{"compound": "ScTe5", "space_group": "Cmcm", "method": "r2SCAN+D4", "energy of formation [eV per atom]": -0.5}
{"compound": "TiSb2H", "space_group": "R3m", "method": "optB86b-vdW", "energy of formation [eV per atom]": -0.3}
{"compound": "ordered Mg0.2Hg0.8Te", "space_group": "I-4m2", "method": "HSEsol", "energy of formation [eV per atom]": -0.4}
{"compound": "Pd3Bi2Te2", "space_group": "C2/m", "method": "r2SCAN+rVV10", "energy of formation [eV per atom]": -0.3}
{"compound": "YCu2Al", "space_group": "Fm-3m", "method": "DFT-r2SCAN", "energy of formation [eV per atom]": -0.4}
{"compound": "La3AgSnS7", "space_group": "P63", "method": "HSE06+D3", "energy of formation [eV per atom]": -1.8}
{"compound": "In", "space_group": "I4/mmm", "method": "DFT-r2SCAN", "energy of formation [eV per atom]": 0.0}
{"compound": "Sr2NiIrO6", "space_group": "I4/m", "method": "DFT-r2SCAN", "energy of formation [eV per atom]": -1.9}